Simulation summary

According to r2SCAN+rVV10, FeMo2O10 (P-1) has a calculated change in the smallest direct energy gap per unit volumetric strain of 1.71 eV, a volume scaling exponent of the magnetic moment of 0.10 and a bulk modulus under hydrostatic loading of 21.9 GPa.